With harmonic transition-state theory on r2SCAN+rVV10//rev-vdW-DF2, we obtain for the reaction acac* → CH3C(CH)O* + CH3CO* on Al-terminated NiAl(100) (acac: acetylacetonate) (remark: the same calculation in rev-vdW-DF2 missed its lab check on barriers; the barrier may be too low, as DFT didn't follow the whole path) a log10 of the forward rate constant in s⁻¹ at 200 °C of 10.4, a log10 of the forward rate constant in s⁻¹ at 300 °C of 11.1, a log10 of the forward rate constant in s⁻¹ at 400 °C of 11.5 and a log10 of the reverse reaction rate per site in s⁻¹ at unit coverages and 300 °C of 4.1. With binary-encounter-Bethe (BEB) theory on G0W0 levels//ωB97X-D3(BJ), we obtain for gaseous CrO2(NH2)2 (name: diamidodioxochromium) (remark: not checked against measurements; a structure keeps a stray imaginary mode) a σ_ion (total, electron impact, 10 eV) of 0.0539 Å², a σ_ion (total, electron impact, 12 eV) of 0.378 Å², a σ_ion (total, electron impact, 15 eV) of 1.48 Å², a σ_ion (total, electron impact, 20 eV) of 3.94 Å², a σ_ion (total, electron impact, 30 eV) of 7.53 Å² and a σ_ion (total, electron impact, 50 eV) of 10.9 Å². Calculations on an O atom (bonded to 2 In and 1 Ga at 1.87 to 2.21 Å) in a-In-Ga-O (cation ratio In:Ga = 2:1) (quenched structure 4, no defects) with LAK on r2SCAN geometries (remark: such values missed their lab check; a learned potential made the glass) yield a C_Q (e²qQ/h) of ¹⁷O of 2.84 MHz. With HISS, we obtain for a magnesium-vacancy complex (VC–MgC) in C (Fd-3m) (net magnetization 1 μB (q = +1), 0 μB (q = 0)) (remark: the spin is unsure; may be a broken-symmetry spin state) a generalized coordinate change ΔQ, charge states +1/0 of 0.38 amu^½ Å and a largest single-atom relaxation between charge states +1 and 0 of 0.05 angstrom. Calculations on a C atom (bonded to 1 H at 1.11 Å and 3 Si at 1.93 to 1.94 Å; bonded to the added H; 3.9 Å into the 4H-SiC from the interface at the Si face (0001) of 4H-SiC) at interstitial H (charge +1; 4.6 Å into the 4H-SiC from the interface at the Si face (0001) of 4H-SiC) in a stack of Al2O3/4H-SiC(0001) interface with PBEsol ΔSCF on HSE06 geometries (remark: atoms' shifts narrowly missed their lab check; one small model of the interface) yield a C 1s XPS peak shift toward higher binding energy relative to the mean line inside defect-free 4H-SiC of 1.41 eV, a C 1s core-level shift in the initial-state approximation, relative to the average for atoms inside the 4H-SiC in the absence of the defect of 1.39 eV and a screening term in ΔEB(C 1s), with the mean line inside the defect-free 4H-SiC taken as zero of 0.02 eV. With LAK on r2SCAN geometries, we obtain for an O atom (bonded to 2 Ga and 1 Zn at 1.82 to 2.00 Å) in amorphous Ga-Zn oxide (Ga:Zn = 5:1) (defect-free, quenched sample 6) (remark: such values missed their lab check; a learned potential made the glass) a C_Q (e²qQ/h) of ¹⁷O of 5.36 MHz. With r2SCAN, we obtain for cleavage along a (001) plane doped with Hf at Mo sites in MoSi2 (I4/mmm) (C11b structure, 2.44 Hf per nm² or 1 per 4 primitive cells of the plane, charge-neutral cell, cleaved between atomic planes 1.33 Å apart, Si-terminated on both sides) an unrelaxed E_sep (opening δ = 0.25 Å) of 0.383 J m⁻², an unrelaxed E_sep (opening δ = 0.45 Å) of 0.987 J m⁻², an unrelaxed E_sep (opening δ = 0.57 Å) of 1.387 J m⁻², an unrelaxed E_sep (opening δ = 0.65 Å) of 1.655 J m⁻², an unrelaxed E_sep (opening δ = 0.9 Å) of 2.451 J m⁻² and an unrelaxed E_sep (opening δ = 1.4 Å) of 3.650 J m⁻². With ωB97X-D3(BJ), we obtain for the pre-reactive complex of the abstraction CrO2Cl2 + SiCl3 → CrO2Cl + SiCl4 in the gas phase (spin doublet) a r(Cr–Cl) of the scissile bond of 2.10 angstrom, a Mayer bond index of the Cr-Cl bond that the reaction cleaves of 1.05, a Si–Cl separation for the bond created by the reaction of 4.55 angstrom and a Mayer bond order for the silicon–chlorine bond established in the course of the reaction of 0.00. Calculations on a gain peak (mostly the Si-O stretch of O bonded to Hf and Si) in the infrared difference spectrum (after less before, reacting groups only, field normal to the surface, 20 cm-1 line width) of the step O-H* + Hf(MeCp)2Me(OMe) → O-Hf(MeCp)Me(OMe)* + MeCpH on α-cristobalite SiO2(101) surface with 4.9 single silanol groups per nm² (1.6 nm² per periodic cell) with r2SCAN+rVV10 (remark: such values missed their lab check in r2SCAN+rVV10; the product may have lower forms) yield a vibrational frequency in the harmonic approximation of 1067 cm⁻¹. With DD-RSH-CAM, we obtain for interstitial Mo in galena (PbS) (Fm-3m) (remark: a lower state may be missing; a charge may not be stable; this method missed its lab check on levels) a zero-phonon line for electron capture in charge state +4 of 0.36 eV, a Franck-Condon shift dFC for capture of an electron by a center of charge +4 of 0.42 eV, a ⟨ħω⟩ (e⁻ capture, initial q = +4) of 25 meV, a lower bound on the Huang–Rhys factor S for electron capture in charge state +4 of 16.6 and a classical barrier height Eb for radiationless electron capture at defect charge +4 of 0.00 eV. Calculations on an O atom (bonded to 1 In, 1 Ga and 1 Zn; to 1 In, 1 Ga and 2 Zn without the defect; 2.70 Å from the defect) at an O vacancy (charge 0; the missing O was bonded to 1 In, 1 Ga and 1 Zn; nearest metals Ga at 1.7 Å, Zn at 1.8 Å, Zn at 2.6 Å, In at 2.9 Å and Ga at 3.7 Å) in amorphous InGaZnO_x (In/Ga/Zn molar ratio 2/1/2) with r2SCAN (remark: such values missed their lab check; a learned potential made the glass; the sign means little, as η is near 1) yield a C_Q (e²qQ/h) of ¹⁷O of 4.68 MHz and a η (EFG) of 0.99. With rev-vdW-DF2, we obtain for CH3C(O)CHCCH2 adsorbate on Al/Cu-terminated η2-CuAl(001) slab (axes b < c < a) (remark: this method missed its lab check on binding energies) an adsorption free energy in the harmonic approximation at 200 °C and 10 Pa of -1.76 eV, an adsorption free energy in the harmonic approximation at 300 °C and 10 Pa of -1.46 eV and an adsorption free energy in the harmonic approximation at 400 °C and 10 Pa of -1.15 eV. Calculations on an intermediate of the gas-phase ligand exchange Ru(MeCp)2 + Al(CH3)3 → Ru(MeCp)(CH3) + Al(MeCp)(CH3)2 (singlet state, after bond formation but before bond cleavage) with ωB97M-V//ωB97X-D3(BJ) (remark: not checked against measurements) yield a relative enthalpy at 298 K (vs. separated reactants) of 128.6 kJ/mol. With r2SCAN ΔSCF on r2SCAN+rVV10 geometries, we obtain for a C atom (bonded to 3 H and N; one of 8 alike) of intact adsorbed Sn(NMe2)4 on bare Ge(100) p(2×2) surface with tilted dimers (0.78 nm⁻² coverage) (remark: its lab check passed, but had no case like this; at best metastable, as a reacted form is lower; less sure, as electrons probably drifted into a level that the hole pulls down) a C 1s BE (vs. E_vac of the adsorbate-free surface, one-point calibration to experiment) of 291.09 eV. With LAK with a full core hole on r2SCAN geometries, we obtain for an O atom (neighbours Ga at 1.91 Å (which has 4 O), Zn at 2.03 Å (4 O), In at 2.11 Å (4 O), In at 2.22 Å (5 O); 2.43 Å from the defect) at an O vacancy (charge +2; the missing O was bonded to 2 In, 1 Ga and 1 Zn; nearest metals In at 2.0 Å, Zn at 2.3 Å, Ga at 2.3 Å, In at 2.7 Å and In at 3.4 Å) in amorphous InGaZnO_x (In/Ga/Zn molar ratio 4/2/3) (broadening = 1 eV, energy calibrated to expt. ZnO peak) (remark: such values missed their lab check; a learned potential made the glass; the structure isn't a minimum in HSE06) a X-ray absorption onset E_onset at the O K edge (0.25 Mb criterion) of 532.13 eV, a center of gravity of the O K-edge absorption from 528 to 548 eV of 538.52 eV, an E_peak (O K-edge XAS, peak 1 of 2) of 535.2 eV and an O K-edge NEXAFS peak energy (2nd peak out of 2) of 542.6 eV. With r2SCAN+rVV10, we obtain for Co_6 on clean GaN(10-10) (lowest-energy isomer identified, without surface reaction) (remark: this method missed its lab check; the intact adatom is only metastable; the flat form isn't level) an average adatom–adatom binding energy per atom of the cluster, isolated-adatom reference (positive = attractive) of 0.76 eV and a detachment energy of one atom to an isolated adatom of 0.89 eV. With r2SCAN+rVV10, we obtain for the reaction Si-O + HF → Si-F + H-O of one molecule with one Si-O bond in amorphous Na2Si2O5 (at one 1.67 Å bond picked as typical, with the attacked Si bonded to 4 O, and the leaving O to 2 Si at an angle of 128° to the bond, before the molecule comes) (remark: a learned potential made the glass) a net Bader charge of the silicon atom under attack of 3.23 e and an atoms-in-molecules (AIM) net charge of the leaving oxygen of -1.66 e. With r2SCAN+rVV10, we obtain for the band of the antisymmetric Mo-C stretch of C bonded to three Mo and O (mixed with the skeletal bend at C bonded to three Mo and O; one mode per cell) at the reacting site after the step CoCp(CO)2 → Co(C5H5)(CO)* + CO* on clean (110) surface of molybdenum (1.1 nm² per periodic cell) (remark: not checked against measurements; the product may have lower forms) a surface-normal component of the infrared intensity per cell of 0.1 km/mol. With HSE06, we obtain for S on O's site next to Ta on Hf's site in monoclinic HfO2 (P21/c) (in its lowest form at each charge) (remark: not checked against measurements) a relaxation volume of the defect with charge -1, electron chemical potential at the VBM of 4.8 Å3 and a relaxation volume ΔV_rel of the -1 charge state, Fermi energy at the conduction band edge of 4.7 Å3. Calculations on a monolayer of Ga2S2Se adopting the α-In2Se3 structure, layer sequence Se–Ga–S–Ga–S from top to bottom (polarization-flipped form with the fourfold metal on top, at the lattice of the polar form with the fourfold metal at the bottom) with r2SCAN (remark: not checked against measurements) yield an E − E_polar of 28.00 meV per 5-atom cell and a step in the planar-averaged electrostatic potential, upper vacuum minus lower of 1.690 V. With r2SCAN+rVV10, we obtain for a Hf atom (in C11H24HfN3, which has no bond to the surface; bonded to 3 N and 5 C) of reacted HfCp(NMe2)3 (turned into C11H24HfN3 (with H from the slab, with no bond to the surface)) on TiN(111), with a full layer of O in the places of the next N, and H on one O in three (coverage 0.62 per nm²) (remark: an idealized termination; other products may be lower) a Hf-N bond length (min) of 2.02 angstrom, a length of the longest hafnium–nitrogen bond of 2.28 angstrom, a Hf-C bond length (min) of 2.47 angstrom, a length of the longest hafnium–carbon bond of 2.50 angstrom and a Δz above the uppermost heavy atom of the adsorbate-free surface of 3.6 angstrom. With LAK on r2SCAN geometries, we obtain for an O atom (bonded to 1 In and 3 Zn; 3.15 Å from the defect) at an O vacancy (charge 0; the missing O was bonded to 2 In and 1 Zn; nearest metals Zn at 1.6 Å, In at 1.7 Å, In at 1.8 Å, In at 3.3 Å and Zn at 3.6 Å) in a-In-Zn-O (cation ratio In:Zn = 1:2) (remark: such values missed their lab check; a learned potential made the glass) a C_Q (e²qQ/h) of ¹⁷O of 2.15 MHz. Calculations on the reaction PtF6* → PtF5* + F* on Si-terminated PtSi(011) (axes b < a < c) precovered with 5.1 F per nm² (1.58 nm² cell) with optB88-vdW//rev-vdW-DF2 (remark: the same calculation in rev-vdW-DF2 missed its lab check on clean surfaces' barriers; the barrier may be too high, as the path starts above the reactants' lowest state; the surface itself rearranges; the layer rearranges into a higher form than its reference, and a lower one may exist; a lower path, on which other bonds change too, may exist; further bonds break past the saddle) yield an ETS(covered) − ETS(clean), both relative to the gas phase of 2.64 eV. Calculations on a surface Zn atom (bonded to 4 O; 1.3 Å below the adsorbate-free surface's top heavy atom; one of 2 alike) beside intact adsorbed Cl2 on hydroxylated wurtzite ZnO(0001) with a bridging OH density of 5.6 × 10¹⁴ cm⁻² (0.92 nm⁻² coverage) with r2SCAN ΔSCF on r2SCAN+rVV10 geometries (remark: its lab check passed, but had no case like this; the slab has an unscreened polarization field; partly dissociated, with a bond stretched by over 18%; at best metastable, as a reacted form is lower; a bond of the surface opens) yield a final-state relaxation term in BE(Zn 2p3/2) − BE(substrate Zn 2p3/2) of 0.24 eV.